We ran PET-OMat-S (machine-learned potential) on CoPdSi₂ in No. 4 and found that its volume is 12.6 Å³/atom.